DFT results

Formula & System & Functional & Remark & Quadrupole coupling eQVzz/h of ⁶⁹Ga [MHz] & Net spin on the atom (in its Voronoi cell) [electrons] \\
\hline
hexagonal gallium mononitride & defect pair of F at an interstitial site and a substitutional As impurity at the N site (Fᵢ–As_N), charge 0, spin 1/2, about Cs symmetry, nucleus: Ga with 4 N at 1.93 to 1.95 Å, 4.5 Å from the atom with the most spin, mean of 2 alike & DD-PBE0 on HSE06 geometries & this charge is never the stable one & 6.54 & 0.003 \\